First-principles data

Ru_Si substitutional defect at the Σ5 (310)[001] symmetric tilt GB in CoSi₂ (fluorite), one solute atom per 0.89 nm² by RPBE (remark: not checked against measurements; the solute relaxes over 1 Å off that site) → segregation energy from a substitutional site in bulk CoSi2 (negative if bound) (most stable site) -1.20 eV